BeCN2 (Cmc21) | derived from r2SCAN and from AFQMC on cohesion (with the RPA's size correction) | cohesive energy per volume by AFQMC 0.762 eV/Å³